Computed values

[transition-state theory on optB88-vdW//r2SCAN+rVV10] amorphous TiO2 with 4.1 OH per 100 Å² of surface, reaction O-H* + MoO2Br2 → O-MoOBr2(OH)*, 1.46 nm² cell, gas at 10 Pa (remark: r2SCAN+rVV10 missed its lab check on sticking probabilities; a higher saddle may lie on the way; an unconfirmed saddle; from a constrained structure, not a true saddle; one patch of a glass that a learned potential made; the product can fall back, so it assumes a further step that takes 1 s; with estimated vibrations): log10(net TOF / s⁻¹) at 150 °C, without competing reactions = -0.9, log10(net TOF / s⁻¹) at 250 °C, without competing reactions = -3.5, log10(net TOF / s⁻¹) at 350 °C, without competing reactions = -5.2, log10(net TOF / s⁻¹) at 450 °C, without competing reactions = -6.5
[transition-state theory on rev-vdW-DF2//r2SCAN+rVV10] amorphous HfO2 with 6.7 OH per nm², carrying the product of O-H* + RuO4 → O-RuO3(OH)*, reaction RuO3(OH)* + H2 → (RuO3(OH)·H2)* (with its H-H bond parted), 1.19 nm² cell, gas at 10 Pa (remark: not checked against measurements; one patch of a glass that a learned potential made): log10(net TOF / s⁻¹) at 150 °C, without competing reactions = 1.6, log10(net TOF / s⁻¹) at 250 °C, without competing reactions = 1.9, log10(net TOF / s⁻¹) at 350 °C, without competing reactions = 2.1, log10(net TOF / s⁻¹) at 450 °C, without competing reactions = 2.2